Simulation summary

Sr2Ta2O7 (space group Cmcm), at 5 GPa by PBEsol → minimum optical phonon frequency ω_min at the Γ point (imaginary modes negative) -61.59 cm-1, average high-frequency dielectric constant 4.553, direction-averaged n(0) 2.134
ordered SrCaMg0.5Cd0.5AsSb (space group Cm, monoclinic) by LDA → hole eff. mass (directional harmonic avg.) 0.364 m₀